First-principles data

| compound | system | functional | remark | energy of the transition state with respect to the separated reactants [eV] | activation energy E<sub>a</sub> referenced to the adsorbed state [eV] |
|---|---|---|---|---|---|
| amorphous HfO<sub>2</sub> film surface with an areal OH density of 6.7/nm² | reaction Hf(NMe2)4 → HfC8H24N4(H)* (in which the surface's O-H bond parts, with what it took from the surface in brackets; Hf(NMe2)4 = tetrakis(dimethylamido)hafnium) at a full inhibitor layer of 1,2-ethanedithiol (bound by ethanedithiol + OH* → C2H5S2* + H2O; 3.3 per nm²), 1.19 nm² periodic slab model | ωB97M-V//r2SCAN+rVV10 | not checked against measurements; one patch of a glass that a learned potential made | -0.37 | 0.64 |